DFT results

At the DFT-HSE06 level, a W dopant on an Al site (W(Al)) in B2 nickel monoaluminide [Pm-3m] (substitution level 1/16) shows a ΔE_sub of 3.0 eV.

At the DFT-r2SCAN level, Ni6Rh3TaV2 [C2/m] shows a polycrystalline transverse sound velocity of 3.360 km s⁻¹ and an elastic Debye temperature θ_D of 485.3 K.

At the DFT-PBEsol level, the (100) surface plane of AgMoZr6 [C2/m] (4.7-Å-thick slab) shows a work function of 3.9 eV.

According to DFT-r2SCAN, a La dopant on a Mo site (La(Mo)) in majindeite (Mg2Mo3O8) (substitution level 1/6) (remark: doubtful: the reference from which the result counts may be unsound) has a ΔE_sub of -0.1 eV.

According to DFT-PBEsol, a neutral vacant Sr site (Va(Sr)) (site 2 of 3) in OSn2Sr6 [P2_1/c] (36-atom simulation cell) has a maximum site-projected spin moment of 0.027 μ_B.

According to DFT-r2SCAN, a Cu dopant on a Cd site (Cu(Cd)) (site 4 of 4) in Cd6SeTe5 [R3] (substitution level 1/12) has a unit-cell parameter a of 7.844 Å, a lattice parameter c of 22.48 Å, an average distance from the dopant site to its 4 nearest neighbors of 2.588 Å and an atomic volume change ΔΩ/Ω_0 of -2.830 %.

According to SevenNet-l3i5 (machine-learned potential), a neutral vacant O site (Va(O)) (5-fold site) in BiLaO6Ru2 [R3] (30-atom host supercell, chemical potentials taken from the elemental phases) has a formation enthalpy of 3.5 eV.

At the DFT-PBEsol level, a two-dimensional (2D) nanosheet of BrCr2ITe2 (remark: doubtful) shows a work function of 5.4 eV.